Within DFT (r2SCAN), the (112) surface of La2GeSi3 in Imm2 is found to have an E$_{ad}$ (intact N$_2$, r2SCAN) of -0.27 eV.
PrOs$_2$(100) in Ama2 was studied in DFT (r2SCAN), where its E$_{ad}$ (intact N$_2$, r2SCAN) equals -1.45 eV.
Within DFT (r2SCAN), the (010) surface of Y2Si3 in Cmcm is found to have an E$_{ad}$ (intact N$_2$, r2SCAN) of -0.73 eV.
CeIr$_3$B(100) in Pm-3m was studied in DFT (r2SCAN), where its E$_{ad}$ (intact N$_2$, r2SCAN) equals -1.30 eV.
Within DFT (r2SCAN), LuZrGa$_4$(001) in I-4m2 is found to have an E$_{ad}$ (intact N$_2$, r2SCAN) of -0.68 eV.
Within DFT (r2SCAN), the (001) surface of Ti5AlGeSi8 in I41/a is found to have an E$_{ad}$ (intact N$_2$, r2SCAN) of -0.42 eV.
Er$_2$Ru$_2$Sn(11-1) in C2/c was studied in DFT (r2SCAN), where its E$_{ad}$ (intact N$_2$, r2SCAN) equals -1.78 eV.